Computed values

At the r2SCAN level, the Cu-F pair (Cu on Mo's site and F off-centre on a vacant Mo site) in Mo (Im-3m) (108-site supercell, 3.72 Å apart, on lattice sites 4.46 Å apart, sharing 3 host neighbours, F beside 5 Mo) (remark: this method missed its lab check on indium's pairs in Cu and Ag; may include binding to the vacancy beside F; the interaction reaches far, so further shells and periodic images may matter) shows a binding energy (positive for attraction) of 0.087 eV.